First-principles data

Crystal; Symmetry; Case; Method; Remark; Surface energy per unit area [J/m2]
(301) IrTeSe surface; Pnma, #62; -; r2SCAN+rVV10; may be polar; 0.86
Zr4ON3; Pm-3m; (100) surface; r2SCAN meta-GGA; -; 1.48
(10-12) Ti4GeB2N2 surface; P-6m2, #187; -; r2SCAN meta-GGA; -; 2.15
(110) BeNi2Si surface; Fm-3m, #225; nonmagnetic calculation; r2SCAN meta-GGA; -; 1.76
(10-13) MoWSe2S2 surface; P-6m2, #187; -; r2SCAN+rVV10; may be polar; 1.22
(010) ZnCdS4 surface; P21/c, #14; -; r2SCAN meta-GGA; -; 0.30
(101) HgMg2 surface; P4/nmm, #129; -; r2SCAN meta-GGA; -; 0.67
Hg3IrO6; R-3; (3-2-12) surface; r2SCAN meta-GGA; -; 0.43
GdFeNi4; Pmma; (311) surface; r2SCAN meta-GGA; -; 2.00
Sr7Ca4W2Re2O24; I41/a; (110) surface; r2SCAN meta-GGA; may be polar; 1.04
(111) Al3Hf2 surface; Fdd2, #43; -; r2SCAN meta-GGA; -; 2.01
CdZnSb4; F222; (311) surface; r2SCAN+rVV10; -; 0.50